Computed values

At the HSE06 on r²SCAN geometries level, an In atom (bonded to 6 O at 2.15 to 2.33 Å) in amorphous In-Ga oxide (In:Ga = 3:1) (defect-free, quenched sample 1) (remark: such values missed their lab check, which had only other elements; a learned potential made the glass) shows a quadrupole coupling C_Q of ¹¹⁵In of 163 MHz.
At the HSE06 on r²SCAN geometries level, an In atom (neighbours O at 2.12, 2.13, 2.16, 2.22 and 2.54 Å; H at 2.03 Å; nearest metal Zn at 3.00 Å; 2.03 Å from the defect) at an O vacancy holding one H (charge +1; as H on metal; the missing O was bonded to 3 In; nearest metals In at 2.0 Å, In at 2.2 Å, In at 2.3 Å, Ga at 3.2 Å and Zn at 3.6 Å) in a-InGaZnO4 (low density, 4.75 g/cc) (remark: such values missed their lab check, which had only other elements; a learned potential made the glass) shows a quadrupole coupling C_Q of ¹¹⁵In of 246 MHz and a field-gradient asymmetry η of 0.35.
According to LAK on r²SCAN geometries, an In atom (bonded to 6 O at 2.13 to 2.51 Å) in amorphous mixed oxide of indium, gallium and zinc in the atomic proportions 2:2:1 (melt-quench model no. 8, without defects) (remark: such values missed their lab check, which had only other elements; a learned potential made the glass) has a quadrupole coupling C_Q of ¹¹⁵In of -137 MHz.
According to LAK on r²SCAN geometries, an In atom (bonded to 5 O; 3.79 Å from the defect) at interstitial H (charge +1; as a hydroxyl; nearest metals Zn at 2.6 Å, Ga at 2.7 Å, Zn at 2.8 Å, Zn at 2.8 Å and In at 2.9 Å) in amorphous mixed oxide of indium, gallium and zinc in the atomic proportions 5:1:6 (remark: such values missed their lab check, which had only other elements; a learned potential made the glass) has a quadrupole coupling C_Q of ¹¹⁵In of 110 MHz.